DFT results

Calculations on monoclinic Sr8H8Br7Cl (C2/m) (two dopants in close proximity) with SevenNet-l3i5+D3(BJ) (machine-learned potential) yield a defect pairing energy (negative when pairing is favourable) of -0.009 eV. Calculations on monoclinic Al6Sc9C2N13 (Cm) (distant pair) with DFT-PBE (remark: doubtful: it includes the strain energy of another functional's geometry) yield a defect pairing energy (negative when pairing is favourable) of -0.028 eV. With DFT (LDA), we obtain for rhombohedral Hf9Si9C16P2 (R3m) (distant pair) (remark: doubtful: it includes the strain energy of another functional's geometry) a defect pairing energy (negative when pairing is favourable) of -0.056 eV. With SCAN, we obtain for monoclinic Zn2Mg4O5Cl (Cm) (two dopants in close proximity) (remark: doubtful: it includes the strain energy of another functional's geometry) a defect pairing energy (negative when pairing is favourable) of -5.378 eV. Calculations on monoclinic AlMg5Sr3Sb6 (C2/m) (distant pair) with DFT-PBEsol (remark: doubtful) yield a defect pairing energy (negative when pairing is favourable) of -0.025 eV. Calculations on monoclinic Ga9In2GeAs12 (Cm) (two dopants in close proximity) with revPBE+D3(BJ) (remark: doubtful: it includes the strain energy of another functional's geometry) yield a defect pairing energy (negative when pairing is favourable) of 0.096 eV. With DFT-PBEsol, we obtain for trigonal Ti2Cu2Na4S7Cl (P3m1) (distant pair) (remark: doubtful: the cells may differ in a second way, such as a distortion that only some of them made, so their differences needn't come from the stated change) a defect pairing energy (negative when pairing is favourable) of -1.847 eV. Calculations on triclinic Ga7InAs7Se (P1) (middle pair) with DFT-r2SCAN (remark: doubtful: it includes the strain energy of another functional's geometry) yield a defect pairing energy (negative when pairing is favourable) of 0.143 eV.